When the Σ15 (5-12)[11-2] symmetric tilt grain boundary in diamond-cubic C is calculated with r²SCAN (remark: not checked against measurements), the work of cleaving the perfect crystal on the boundary's planes is 10.69 J/m².
When the Σ19 (32-50) twin boundary in WC-type TaN is calculated with r²SCAN (remark: not checked against measurements), the work of cleaving the perfect crystal on the boundary's planes is 6.66 J/m².
We ran r²SCAN on the Σ11 (113) twin boundary in B20 CoSi (remark: not checked against measurements) and found that its work of cleaving the perfect crystal on the boundary's planes is 4.57 J/m².
We ran r²SCAN on the (31-42) twin boundary in hcp Ti (remark: not checked against measurements) and found that its work of cleaving the perfect crystal on the boundary's planes is 4.09 J/m².
When the (213) twin boundary in β-Sn is calculated with r²SCAN (remark: not checked against measurements), the work of cleaving the perfect crystal on the boundary's planes is 0.89 J/m².
When a Σ = 19 (331) symmetrical tilt boundary about the [1-10] axis in b.c.c. Nb is calculated with r²SCAN (remark: not checked against measurements), the work of cleaving the perfect crystal on the boundary's planes is 4.87 J/m².
When a (-212) twinning interface in monoclinic HfO2 is calculated with r²SCAN (remark: not checked against measurements), the work of cleaving the perfect crystal on the boundary's planes is 3.31 J/m².
We ran r²SCAN on the Σ3 (552)/(112)[1-10] asymmetric tilt grain boundary in bcc Ta (remark: not checked against measurements) and found that its work of cleaving the perfect crystal on the boundary's planes is 5.73 J/m².
When the (31-43) TB in h.c.p. Hf is calculated with r²SCAN (remark: not checked against measurements), the work of cleaving the perfect crystal on the boundary's planes is 4.15 J/m².
We ran r²SCAN on the Σ9 (221)[1-10] symmetric tilt grain boundary in bcc Fe (remark: not checked against measurements) and found that its work of cleaving the perfect crystal on the boundary's planes is 5.30 J/m².
We ran r²SCAN on the Σ21 (111) twist grain boundary in fluorite CoSi2 (remark: not checked against measurements) and found that its work of cleaving the perfect crystal on the boundary's planes is 3.34 J/m².
We ran r²SCAN on the Σ85 (760)[001] symmetric tilt grain boundary in fcc Ir (remark: not checked against measurements) and found that its work of cleaving the perfect crystal on the boundary's planes is 6.44 J/m².
When the (312) twin boundary in MnP-type NiSi is calculated with r²SCAN (remark: not checked against measurements), the work of cleaving the perfect crystal on the boundary's planes is 4.03 J/m².
When the (021) twin boundary in monoclinic ZrO2 is calculated with r²SCAN (remark: not checked against measurements), the work of cleaving the perfect crystal on the boundary's planes is 3.92 J/m².
We ran r²SCAN on hcp-Re symmetric tilt GB, GB plane (30-31), tilt axis [1-210] (remark: not checked against measurements) and found that its work of cleaving the perfect crystal on the boundary's planes is 6.66 J/m².
We ran r²SCAN on the Σ67 (337)[1-10] symmetric tilt grain boundary in rock-salt ZrN (remark: not checked against measurements) and found that its work of cleaving the perfect crystal on the boundary's planes is 4.97 J/m².
We ran r²SCAN on the asymmetric Σ9 [1-10] tilt boundary in face-centred cubic gold with boundary plane (771) in one grain and (-5-57) in the other (remark: not checked against measurements) and found that its work of cleaving the perfect crystal on the boundary's planes is 1.98 J/m².
When the symmetric Σ21 (541) [-111] tilt boundary in FCC Ag is calculated with r²SCAN (remark: not checked against measurements), the work of cleaving the perfect crystal on the boundary's planes is 2.18 J/m².
We ran r²SCAN on the Σ37 (610)[001] symmetric tilt grain boundary in diamond-cubic Ge (remark: not checked against measurements) and found that its work of cleaving the perfect crystal on the boundary's planes is 2.35 J/m².
We ran r²SCAN on the Σ9 (111)/(-1-15)[1-10] asymmetric tilt grain boundary in rock-salt TiN (remark: not checked against measurements) and found that its work of cleaving the perfect crystal on the boundary's planes is 5.78 J/m².
When the boundary of a (40-41) twin in WC (structure type WC) is calculated with r²SCAN (remark: not checked against measurements), the work of cleaving the perfect crystal on the boundary's planes is 8.01 J/m².
We ran r²SCAN on the symmetric Σ33 [1-10] (225) tilt GB of fcc-Cu (remark: not checked against measurements) and found that its work of cleaving the perfect crystal on the boundary's planes is 3.68 J/m².
We ran r²SCAN on the (112)[1-10] symmetrical tilt grain boundary in TiO2 with the rutile structure (remark: not checked against measurements) and found that its work of cleaving the perfect crystal on the boundary's planes is 2.92 J/m².
We ran r²SCAN on the Σ11 (77-1)/(-5-57)[1-10] asymmetric tilt grain boundary in diamond-cubic Si (remark: not checked against measurements) and found that its work of cleaving the perfect crystal on the boundary's planes is 3.26 J/m².